Computed values

[PBEsol] Cu3AgCd2Sn2Se8 (C2): energy of mixing from Cu2CdSnSe4 and Ag2CdSnSe4 in the I-42m structure = 2.045 meV/atom